Calculated properties

Pd<sub>4</sub>GeTi (P-6m2), under an applied pressure of 3 GPa
functional: AM05
volume: 14 Å³ per atom

CoCuAl4O8 (F-43m)
functional: GGA-PBEsol
volume: 9 Å³ per atom

HfZr<sub>2</sub>SnO<sub>8</sub> (C222)
functional: GGA-PBE
volume: 15 Å³ per atom

IrNiSi (F-43m)
functional: PET-OMat-S (machine-learned potential)
volume: 14 Å³ per atom

Ga<sub>2</sub>NP (P3m1), +2.4% [0001] uniaxial strain
functional: PET-MAD-S 1.6 (machine-learned potential)
volume: 16 Å³ per atom

TiVAs4 (Pnnm)
functional: GGA-PBE
volume: 17 Å³ per atom

LaAgSeTe (R3m), under an applied pressure of 4 GPa
functional: PBE+D3(BJ)
remark: doubtful: the cells may differ in a second way, such as a distortion that only some of them made, so their differences needn't come from the stated change
volume: 25 Å³ per atom

Fe<sub>14</sub>CoNi (Cmmm), -1.5% (001) biaxial strain
functional: MACE-MPA-0 (machine-learned potential)
volume: 12 Å³ per atom